First-principles data

HSE06 ΔSCF on r2SCAN+rVV10 geometries gives a Cl atom (bonded to Hf; one of 2 alike) of intact adsorbed HfCl4 on hydroxyl-covered m-HfO₂(1̄11) with terminal OH at 2.3/nm², bridging OH at 2.3/nm² and H₂O at 2.3/nm² (coverage 0.76 per nm²) (remark: its lab check passed, but had no case like this; a bond of the surface opens) a Cl 2p3/2 BE (vs. E_vac of the adsorbate-free surface, one-point calibration to experiment) of 203.21 eV. ωB97X-D3(BJ) predicts that the reactant complex of the gas-phase protolysis NbCl4F + HF → NbCl3F2 + HCl (singlet) has a distance between the H and Cl atoms that become bonded in the reaction of 2.40 Å and a Mayer bond order of the H–Cl bond formed in the reaction of 0.04. HISS + one-dimensional multiphonon theory with HSE06 coupling gives Sc replacing La in A-La₂O₃ (net spin 1 μB at charge +1 and 0 μB at charge 0) (remark: the host also self-traps holes; such values missed their lab check badly, and real capture can be far faster) a σp (direct multiphonon, 300 K, q = 0) of 7.3e-15 cm². DLPNO-CCSD(T)/CBS//B3LYP-D4 plus ωB97M-V/SMD solvation gives aqueous HF plus HCl cleavage of the Si-O bond at Si(OH)₂-O in the strained SiO₂ ring model Si(OH)₂O(SiH₂O) (3 further explicit waters, etchant at 1 mol/L, its parts already together, associative path) (remark: this method missed its lab check; no saddle was found, so a constrained structure stands in for it; in ωB97M-V/SMD it lies below a neighboring minimum, so is no barrier from that side) a Gibbs free energy of TS2 (Si–O bond cleavage with H transfer) relative to the separated reactants at 25 °C of -26.2 kJ mol⁻¹. ωB97M-V//ωB97X-D3(BJ) predicts that the gas-phase ligand exchange Cu(acac)2 + SiH(CH3)3 → CuH(acac) + Si(CH3)3(OC(CH3)(CHC(CH3)(O))) (acac: acetylacetonate) (remark: not checked against measurements; the saddle lies below the separated products) has an activation enthalpy ΔH‡ at 298 K for the doublet pathway from isolated reactants of 86.5 kJ mol⁻¹. DD-PBE0 on HSE06 geometries gives Ga replacing Si neighboring S replacing C in 4H-SiC (P6₃mc) (4H polytype, charge 0, spin 1/2, on the hexagonal site of C and the hexagonal site of Si, about C1 symmetry) (remark: may not be the lowest state of this charge; the cell is far too small for this state; sensitive to the k-mesh) a total carbon spin population of 0.25 electrons, a total gallium spin population of 0.00 electrons, a total sulfur spin population of 0.03 electrons and a total silicon spin population of 0.73 electrons. HSE06 predicts that an N vacancy near the Si₂N₂O-on-Si(001) interface after F addition to the defect (0.2 Å into the Si from interface 1) (remark: one site in one model; not checked against measurements) has a fluorine binding energy (positive when bound, relative to the free atom) for a charge-conserving reaction at q = 0 of 5.10 eV, a fluorine binding energy (positive when bound, relative to the free atom) for a charge-conserving reaction at q = -1 of 4.01 eV and a BE relative to gas-phase atomic F (EC − EF = 0 in Si, positive = favorable binding) of 4.74 eV. rev-vdW-DF2 predicts that HCO adsorbed on the (211) face of rhodium after preadsorption of 1.7 C5H4CH3 groups per nm² (1.78 nm² cell) (remark: the layer rearranges into a lower form than its reference) has a nearest surface Rh distance from adsorbate C of 1.91 Å, a nearest surface Rh distance from adsorbate O of 2.13 Å, a d_C–H of the adsorbed species of 1.12 Å and a d_C–O of the adsorbed species of 1.26 Å. HSE06 gives Y replacing Zr in ZrSiO₄ (I4₁/amd) (charge 0, spin 1/2, about C1 symmetry, nucleus: Y with 8 O at 2.22 to 2.39 Å, part of the defect, 4.83 Å from the atom with the most spin) (remark: the defect's images may have set the spin's place; the isotropic part lacks core polarization) a smallest-magnitude principal value of the ⁸⁹Y hyperfine tensor of -1.08 MHz, a ⁸⁹Y HFC principal value (middle in magnitude) of -1.08 MHz and a largest-magnitude principal value of the ⁸⁹Y hyperfine tensor of -3.17 MHz. r2SCAN on HSE06 geometries gives F on O's site next to F on O's site in HfZrO4 (Pc) (polar orthorhombic phase, Hf and Zr in alternate (001) planes, charge -1, spin 1/2, on the O site with 1 Hf and 2 Zr at a mean 2.11 Å and the O site with 1 Hf and 2 Zr at a mean 2.11 Å, about C1 symmetry, nucleus: O with 2 Hf at 2.04 to 2.07 Å and 2 Zr at 2.18 to 2.83 Å, 2.18 Å from the atom with the most spin) (remark: this charge is never the stable one; in a test radical the isotropic part was over 25% off the all-electron value) an isotropic ¹⁷O HFCC of -10.8 MHz and a uniaxial hyperfine constant b of the oxygen-17 nucleus (A∥ = a + 2b) of -6.22 MHz. HSE06 on r2SCAN+rVV10 geometries predicts that (Ta, N)-codoped Pbcn Hf₀.₅Zr₀.₅O₂ with 12.5% of the cations replaced by Ta and 6.25% of the anions by N (stress-free, one quasi-random Hf14Zr14Ta4O60N4 cell) (remark: not checked against measurements) has an energy above the polar orthorhombic phase (Pca2_1) of 11.2 meV per formula unit. harmonic transition-state theory on optB88-vdW//rev-vdW-DF2 gives the reaction IrF* → Ir* + F* on Ir(111) precovered with 23.3 B per nm² (1.03 nm² cell) (remark: the same calculation in rev-vdW-DF2 missed its lab check on clean surfaces' barriers; the surface itself rearranges; the search may have missed a lower arrangement of the layer) a log10 k_fwd (s⁻¹) at 200 °C of -0.1, a log10 k_fwd (s⁻¹) at 300 °C of 2.1, a log10 k_fwd (s⁻¹) at 400 °C of 3.6 and a log10(k_rev/s⁻¹) at 300 °C, per site at unit coverages of -6.8. r2SCAN predicts that Fe replacing Ga neighboring a Li interstitial defect in GaN (in its lowest form at each charge) (remark: not checked against measurements) has a minimum eigenvalue of the elastic dipole tensor P(q = +1), electron chemical potential at the VBM (positive for a defect that expands the host) of 5.0 eV, an intermediate principal value of the elastic dipole tensor (positive = expansive) for charge state +1, Fermi level at the VBM of 8.8 eV and an elastic dipole tensor, max. principal value (q = +1, EF at VBM, > 0 for expansion) of 9.0 eV. rev-vdW-DF2 gives the band of the rock of CH3 bonded to Si (mixed with the bend of OH bonded to two Al; the highest in wavenumber of 3 such; 2 modes per cell) at the reacting site before the step O-SiMe3* + Al2Me6 → O-Al2Me5* + SiMe4 (earlier: SiMe3(NMe2) binds at O-H and loses NMe2 as HNMe2) on hydroxylated α-Al₂O₃(0001) slab bearing 15.3 bridging OH per square nanometer of surface (1.4 nm² cell) (remark: such values missed their lab check in r2SCAN+rVV10) an intensity-weighted ⟨ν̃_harm⟩ of 822 cm-1. HSE06 ΔSCF on r2SCAN+rVV10 geometries predicts that a surface O atom (bonded to H, and to Si of the adsorbate; donating an H bond to O; 0.3 Å above the adsorbate-free surface's top heavy atom) beside reacted SiHCl3 (split into Cl3HOSi (with OH from the slab, with no bond to the surface) and H (on Si)) on Si₀.₅Ge₀.₅(100) with Si–OH and Ge–H on every dimer, alternating sides along the dimer row (coverage 0.82 per nm²) (remark: its lab check passed, but had no case like this; one random arrangement of the alloy; other products may be lower) has an O 1s BE (vs. E_vac of the adsorbate-free surface, one-point calibration to experiment) of 536.92 eV. r2SCAN on r2SCAN+rVV10 geometries predicts that an N atom (in C2H6N; bonded to 2 C, and to 2 Ga of the surface) of reacted SiMe2(NMe2)2 (split into C4H12NSi (on Ga and O) and C2H6N (on Ga)) on pristine (010) facet of β-phase Ga₂O₃ (coverage 0.73 per nm²) (remark: the surface is metastable, as it has a lower form; other products may be lower) has a ground-state Bader charge of N of -1.24 e, a final-state Bader charge of N, including the core-hole charge of -1.19 e and a change in adsorbate Bader electron population from the ground state to the core-hole state (overestimates electron transfer) of 0.39.